Computed values

We ran r²SCAN+rVV10 on a-Al0.69Si0.31O1.66 (remark: a learned potential made the glass) and found that its harmonic heat capacity (500 K) is 1.00 J/(g K) and its harmonic heat capacity (600 K) is 1.06 J/(g K).
We ran r2SCAN on Mo0.42Cu0.36Al0.22 metallic glass (remark: a learned potential made the glass; the alloy has partly unmixed) and found that its harmonic heat capacity (500 K) is 0.350 J/(g K) and its harmonic heat capacity (600 K) is 0.353 J/(g K).
When a-Ta0.84Si0.16Ox is calculated with r²SCAN+rVV10 (remark: a learned potential made the glass), the harmonic heat capacity (100 K) is 0.136 J/(g K), the harmonic heat capacity (150 K) is 0.199 J/(g K), the harmonic heat capacity (200 K) is 0.248 J/(g K), the harmonic heat capacity (250 K) is 0.285 J/(g K), the harmonic heat capacity (300 K) is 0.314 J/(g K) and the harmonic heat capacity (400 K) is 0.354 J/(g K).
When a-Ti0.62Nb0.24Lu0.14O2.05 is calculated with r²SCAN+rVV10 (remark: a learned potential made the glass), the harmonic heat capacity (100 K) is 0.196 J/(g K), the harmonic heat capacity (150 K) is 0.307 J/(g K), the harmonic heat capacity (200 K) is 0.395 J/(g K), the harmonic heat capacity (250 K) is 0.462 J/(g K), the harmonic heat capacity (300 K) is 0.511 J/(g K) and the harmonic heat capacity (400 K) is 0.575 J/(g K).
When Fe0.66P0.22B0.12 metallic glass is calculated with r2SCAN (remark: a learned potential made the glass), the harmonic heat capacity (500 K) is 0.523 J/(g K) and the harmonic heat capacity (600 K) is 0.532 J/(g K).
When a-Si0.9Y0.1Ox is calculated with r²SCAN+rVV10 (remark: a learned potential made the glass; the cells have voids), the harmonic heat capacity (100 K) is 0.252 J/(g K), the harmonic heat capacity (150 K) is 0.390 J/(g K), the harmonic heat capacity (200 K) is 0.506 J/(g K), the harmonic heat capacity (250 K) is 0.602 J/(g K), the harmonic heat capacity (300 K) is 0.684 J/(g K) and the harmonic heat capacity (400 K) is 0.807 J/(g K).
When a-Ta0.37Hf0.35Ge0.22W0.06O2.25 is calculated with r²SCAN+rVV10 (remark: a learned potential made the glass), the harmonic heat capacity (100 K) is 0.134 J/(g K), the harmonic heat capacity (150 K) is 0.195 J/(g K), the harmonic heat capacity (200 K) is 0.243 J/(g K), the harmonic heat capacity (250 K) is 0.280 J/(g K), the harmonic heat capacity (300 K) is 0.308 J/(g K) and the harmonic heat capacity (400 K) is 0.345 J/(g K).
When amorphous C78Si12N10 at 2.851 g/cm³ is calculated with r²SCAN+rVV10 (remark: a learned potential made the glass; the alloy has partly unmixed), the harmonic heat capacity (500 K) is 1.14 J/(g K) and the harmonic heat capacity (600 K) is 1.27 J/(g K).
When a-BNH (atomic ratio B:N:H = 55:23:22, density 2.413 g/cm³) is calculated with r²SCAN+rVV10 (remark: a learned potential made the glass), the harmonic heat capacity (100 K) is 0.139 J/(g K), the harmonic heat capacity (150 K) is 0.326 J/(g K), the harmonic heat capacity (200 K) is 0.547 J/(g K), the harmonic heat capacity (250 K) is 0.775 J/(g K), the harmonic heat capacity (300 K) is 0.991 J/(g K) and the harmonic heat capacity (400 K) is 1.36 J/(g K).
When a-Ta0.7Hf0.22Nb0.08O2.39 is calculated with r²SCAN+rVV10 (remark: a learned potential made the glass), the harmonic heat capacity (500 K) is 0.352 J/(g K) and the harmonic heat capacity (600 K) is 0.364 J/(g K).
When amorphous silicon lanthanum zirconium oxynitride (Si0.52La0.29Zr0.19O1.026N0.553) is calculated with r²SCAN+rVV10 (remark: a learned potential made the glass), the harmonic heat capacity (500 K) is 0.562 J/(g K) and the harmonic heat capacity (600 K) is 0.589 J/(g K).
When amorphous silicon calcium oxynitride (Si0.61Ca0.39O0.723N0.591) is calculated with r²SCAN+rVV10 (remark: a learned potential made the glass), the harmonic heat capacity (100 K) is 0.256 J/(g K), the harmonic heat capacity (150 K) is 0.406 J/(g K), the harmonic heat capacity (200 K) is 0.529 J/(g K), the harmonic heat capacity (250 K) is 0.629 J/(g K), the harmonic heat capacity (300 K) is 0.709 J/(g K) and the harmonic heat capacity (400 K) is 0.826 J/(g K).
When Ni0.88P0.12 metallic glass is calculated with r2SCAN (remark: a learned potential made the glass; some cells are partly ordered), the harmonic heat capacity (500 K) is 0.435 J/(g K) and the harmonic heat capacity (600 K) is 0.440 J/(g K).
When amorphous Ti67Nb17Ga9Zr7 oxide is calculated with r²SCAN+rVV10 (remark: a learned potential made the glass), the harmonic heat capacity (500 K) is 0.716 J/(g K) and the harmonic heat capacity (600 K) is 0.743 J/(g K).
We ran r²SCAN+rVV10 on a-Si0.36Se0.36As0.28 (remark: a learned potential made the glass) and found that its harmonic heat capacity (500 K) is 0.401 J/(g K) and its harmonic heat capacity (600 K) is 0.406 J/(g K).
We ran r²SCAN+rVV10 on a-Te0.5Sb0.27As0.17Se0.06 (remark: a learned potential made the glass) and found that its harmonic heat capacity (500 K) is 0.216 J/(g K) and its harmonic heat capacity (600 K) is 0.217 J/(g K).
When amorphous Si63Ca14Zn12Zr11 oxide is calculated with r²SCAN+rVV10 (remark: a learned potential made the glass), the harmonic heat capacity (500 K) is 0.813 J/(g K) and the harmonic heat capacity (600 K) is 0.857 J/(g K).
We ran r²SCAN+rVV10 on a-TaNbOx (Ta:Nb = 86:14) (remark: a learned potential made the glass) and found that its harmonic heat capacity (100 K) is 0.134 J/(g K), its harmonic heat capacity (150 K) is 0.197 J/(g K), its harmonic heat capacity (200 K) is 0.245 J/(g K), its harmonic heat capacity (250 K) is 0.282 J/(g K), its harmonic heat capacity (300 K) is 0.309 J/(g K) and its harmonic heat capacity (400 K) is 0.346 J/(g K).
We ran r²SCAN+rVV10 on amorphous hafnium silicon zirconium oxynitride (Hf0.77Si0.15Zr0.08O1.405N0.396) (remark: a learned potential made the glass) and found that its harmonic heat capacity (500 K) is 0.346 J/(g K) and its harmonic heat capacity (600 K) is 0.359 J/(g K).
When amorphous Al78Ti22 oxide is calculated with r²SCAN+rVV10 (remark: a learned potential made the glass), the harmonic heat capacity (500 K) is 0.955 J/(g K) and the harmonic heat capacity (600 K) is 1.00 J/(g K).
When a-Te0.51Se0.26Si0.23 is calculated with r²SCAN+rVV10 (remark: a learned potential made the glass), the harmonic heat capacity (100 K) is 0.183 J/(g K), the harmonic heat capacity (150 K) is 0.215 J/(g K), the harmonic heat capacity (200 K) is 0.233 J/(g K), the harmonic heat capacity (250 K) is 0.244 J/(g K), the harmonic heat capacity (300 K) is 0.251 J/(g K) and the harmonic heat capacity (400 K) is 0.259 J/(g K).
We ran r²SCAN+rVV10 on a-La0.37Sc0.24Ti0.23Zr0.16O1.69 (remark: a learned potential made the glass) and found that its harmonic heat capacity (500 K) is 0.531 J/(g K) and its harmonic heat capacity (600 K) is 0.546 J/(g K).
We ran r²SCAN+rVV10 on a-Se0.6Sb0.23Ga0.17 (remark: a learned potential made the glass) and found that its harmonic heat capacity (500 K) is 0.281 J/(g K) and its harmonic heat capacity (600 K) is 0.283 J/(g K).
We ran r²SCAN+rVV10 on a-Hf0.63Ti0.2La0.17O1.92 (remark: a learned potential made the glass) and found that its harmonic heat capacity (500 K) is 0.370 J/(g K) and its harmonic heat capacity (600 K) is 0.382 J/(g K).
We ran r²SCAN+rVV10 on a-S0.39Sb0.38Ge0.23 (remark: a learned potential made the glass) and found that its harmonic heat capacity (500 K) is 0.322 J/(g K) and its harmonic heat capacity (600 K) is 0.325 J/(g K).
When Fe0.65B0.26Cr0.09 metallic glass is calculated with r2SCAN (remark: a learned potential made the glass), the harmonic heat capacity (500 K) is 0.531 J/(g K) and the harmonic heat capacity (600 K) is 0.542 J/(g K).
We ran r²SCAN+rVV10 on amorphous zirconium aluminum hafnium yttrium oxynitride (Zr0.47Al0.31Hf0.11Y0.11O0.804N0.658) (remark: a learned potential made the glass) and found that its harmonic heat capacity (500 K) is 0.525 J/(g K) and its harmonic heat capacity (600 K) is 0.545 J/(g K).
When a-Si0.63B0.37O1.81 is calculated with r²SCAN+rVV10 (remark: a learned potential made the glass), the harmonic heat capacity (500 K) is 1.04 J/(g K) and the harmonic heat capacity (600 K) is 1.12 J/(g K).
When a-Al0.68Mg0.22Si0.1O1.44 is calculated with r²SCAN+rVV10 (remark: a learned potential made the glass), the harmonic heat capacity (100 K) is 0.238 J/(g K), the harmonic heat capacity (150 K) is 0.417 J/(g K), the harmonic heat capacity (200 K) is 0.573 J/(g K), the harmonic heat capacity (250 K) is 0.700 J/(g K), the harmonic heat capacity (300 K) is 0.800 J/(g K) and the harmonic heat capacity (400 K) is 0.939 J/(g K).
When amorphous Hf50Sc50 oxide is calculated with r²SCAN+rVV10 (remark: a learned potential made the glass), the harmonic heat capacity (500 K) is 0.439 J/(g K) and the harmonic heat capacity (600 K) is 0.454 J/(g K).
We ran r²SCAN+rVV10 on a-Se0.49In0.19Sb0.19Ge0.13 (remark: a learned potential made the glass) and found that its harmonic heat capacity (500 K) is 0.264 J/(g K) and its harmonic heat capacity (600 K) is 0.265 J/(g K).
We ran r²SCAN+rVV10 on amorphous Si55H37N8 at 2.264 g/cm³ (remark: a learned potential made the glass) and found that its harmonic heat capacity (100 K) is 0.300 J/(g K), its harmonic heat capacity (150 K) is 0.475 J/(g K), its harmonic heat capacity (200 K) is 0.629 J/(g K), its harmonic heat capacity (250 K) is 0.756 J/(g K), its harmonic heat capacity (300 K) is 0.857 J/(g K) and its harmonic heat capacity (400 K) is 1.00 J/(g K).